Simulation summary

Calculations on KErS2 in R-3m, rhombohedral with TASK yield a largest local magnetic moment (spin contribution) of 2.773 μB.
Calculations on the V2AgO6 (100) surface in P-1, triclinic (6.9 Å film) with DFT (PBEsol) (remark: doubtful) yield a largest local magnetic moment (spin contribution) of 0.208 μB.
Calculations on a (001)-oriented film of Ce2S3 (about 8 Å thick, with Te for the outermost S) with r2SCAN meta-GGA yield a largest local magnetic moment (spin contribution) of 0.995 μB.
With TM, we obtain for Ni4SnSiO8 in F-43m, cubic a largest local magnetic moment (spin contribution) of 1.621 μB and a ΔE_mix vs. Fd-3m Ni2SiO4 and Fd-3m Ni2SnO4 of -170.1 meV/atom.
Calculations on the Pu2O2S (11-20) surface in P-3m1, trigonal (7.6 Å film) with r2SCAN meta-GGA (remark: doubtful: the cell isn't fully relaxed) yield a largest local magnetic moment (spin contribution) of 5.031 μB.
Calculations on the Rb2AgVSe4 (100) surface in Fddd, orthorhombic (4.4 Å film) with r2SCAN+rVV10 yield a largest local magnetic moment (spin contribution) of 2.424 μB.
With r2SCAN+D3(BJ)-ATM, we obtain for a barium dopant on a lutetium site in LuF3 in Pm-3m, cubic (1 in 8) a largest local magnetic moment (spin contribution) of 0.117 μB.
With r2SCAN+rVV10, we obtain for the MgMnAu2 (110) surface in Fm-3m, cubic (4.5 Å film) (remark: doubtful: the result may have an error that comes from the set-up or the analysis) a largest local magnetic moment (spin contribution) of 4.412 μB.